Calculated properties

## Sc2Zr2Tl4C3 (space group P-3m1)
r2SCAN meta-GGA results
ΔHf: -0.59 eV/atom

## La2CoN2 (space group I4/mmm)
r2SCAN meta-GGA results
ΔHf: -1.17 eV/atom

## LaZnSbO (space group P4/nmm)
r2SCAN+rVV10 results
ΔHf: -1.96 eV/atom

## Tl2WO6 (space group P-1)
HSE06 hybrid DFT results
ΔHf: -1.26 eV/atom

## AgBi5Se8 (space group F-43m)
r2SCAN+rVV10 results
ΔHf: -0.34 eV/atom

## Bi3SbSe6 (space group P21/m)
r2SCAN+rVV10 results
ΔHf: -0.38 eV/atom

## KAgF2 (space group P6_3/mmc)
r2SCAN meta-GGA results
ΔHf: -2.02 eV/atom

## Zn16Sn7TeO32 (space group C2/m)
r2SCANh results
ΔHf: -1.66 eV/atom

## Pd36B7 (space group C2)
r2SCAN meta-GGA results
ΔHf: -0.19 eV/atom

## Tm3Bi13O24 (space group R3)
r2SCAN meta-GGA results
ΔHf: -1.78 eV/atom

## nickel ditelluride (space group P6_3/mmc)
r2SCAN meta-GGA results
ΔHf: -0.16 eV/atom
experiment: NiTe2 (P-3m1): formation enthalpy = -21 kcal/mol (298 K)

## orthorhombic NiGe (space group Pnma)
r2SCAN meta-GGA results
ΔHf: -0.26 eV/atom

## Mg2HfGe5Se12 (space group P312)
r2SCAN meta-GGA results
ΔHf: -0.67 eV/atom

## NaLaGd6Zr2N10 (space group P-6m2)
r2SCAN meta-GGA results
ΔHf: -1.66 eV/atom

## UGeTe4 (space group Cmc21)
HSE06+D3 results
ΔHf: -0.59 eV/atom

## Li2CaMg4Al2N6 (space group P-1)
r2SCAN meta-GGA results
ΔHf: -1.02 eV/atom

## LaNi5 (space group P6/mmm)
DFT-LDA results
ΔHf: -0.27 eV/atom
experiment: formation enthalpy = -157.8 kJ/mol, or -0.2726 eV/atom (298 K, direct reaction calorimetry)

## Ca36RhN11Te18 (space group P321)
HSEsol results
ΔHf: -1.44 eV/atom

## CaFeTiSb2(PO4)6 (space group R3)
r2SCAN+U results
ΔHf: -2.44 eV/atom

## Cu2TaO4Cl (space group P-1)
r2SCAN+U+rVV10 results
ΔHf: -1.76 eV/atom

## Ag16Hg8PdGe8S31 (space group P1)
r2SCANh results
ΔHf: -0.31 eV/atom

## SrAlBO4 (space group I-4)
HSEsol results
ΔHf: -3.05 eV/atom

## LiScTi2N4 (space group C2/m)
HSE06 hybrid DFT results
ΔHf: -1.64 eV/atom

## NiCu3Al8 (space group Pm-3m)
r2SCAN meta-GGA results
ΔHf: -0.28 eV/atom